| Compound | Symmetry | Case | Method | Calculated band gap [eV] |
|---|---|---|---|---|
| SrCaAgIO₆ | P2₁, monoclinic | - | DFT-HSE06 | 2.9 |
| BaInF₅ | P2₁/c, monoclinic | - | DFT-HSE06 | 7.2 |
| Lu₃YS₆ | Fdd2, orthorhombic | - | DFT-HSE06 | 2.6 |
| NaSiSe₂ | P2/c, monoclinic | - | DFT-HSE06 | 2.7 |
| ThTeS | P4/nmm, tetragonal | - | DFT-HSE06 | 0.9 |
| CaHgF₄ | P4/mmm, tetragonal | start: r²SCAN | GW (G0W0@r²SCAN) | 5.8 |
| YAlGeTe | P3̄m1, trigonal | - | DFT-r2SCAN | 0.0 |
| CdBe3Te4 | I-42m | - | DD-RSH-CAM with spin-orbit coupling | 2.7 |
| Mg₅Zn₂AlSbTe₇ | Pmm2, orthorhombic | - | r²SCAN+rVV10 | 2.2 |
| Ca₂LaGa₂ZrSi₂BO₁₄ | C2, monoclinic | - | DFT-HSE06 | 6.0 |
| BiAs₃O₆ | P2₁, monoclinic | - | DFT-HSE06 | 3.7 |
| Ti₂Ir₂Au₂Al | Immm, orthorhombic | - | DFT-r2SCAN | 0.0 |